BaMgF2Cl2 (space group Cm), O substituting for Cl (site 2 of 4), 1 in 8 by PW91 -> net spin moment of the cell 1 μB, largest spin moment on one atom 0.787 μB